DFT results

## Ba9Sr40Zn26 (P2/m)
r2SCAN results
remark: the magnetic order is undecided
net spin moment: 0.0 Bohr magnetons per atom

## BCsF2O3Zn2 (No. 155)
r2SCAN+rVV10 results
net spin moment: 0.0 Bohr magnetons per atom

## GeMg2Ni3 (No. 166)
r2SCAN results
net spin moment: 0.0 Bohr magnetons per atom

## GaLaNi (No. 62)
r2SCAN results
net spin moment: 0.0 Bohr magnetons per atom

## SrSeF6 (Fm-3m)
r2SCAN results
net spin moment: 0.0 Bohr magnetons per atom

## GeOTm3 (No. 221)
PBE results
remark: 4f moments left out
net spin moment: 0.0 Bohr magnetons per atom

## F5Fe4O3 (No. 63)
r2SCAN+U results
net spin moment: 0.1 Bohr magnetons per atom

## CaCu2O2 (No. 122)
r2SCAN results
net spin moment: 0.0 Bohr magnetons per atom

## F5SrTi (No. 15)
r2SCAN results
remark: the magnetic order is undecided
net spin moment: 0.0 Bohr magnetons per atom

## AsMgNa (No. 166)
rev-vdW-DF2 results
net spin moment: 0.0 Bohr magnetons per atom

## Ba2O9V3 (No. 4)
r2SCAN+U results
net spin moment: 0.0 Bohr magnetons per atom

## AcCuO2 (No. 166)
r2SCAN+rVV10 results
net spin moment: 0.0 Bohr magnetons per atom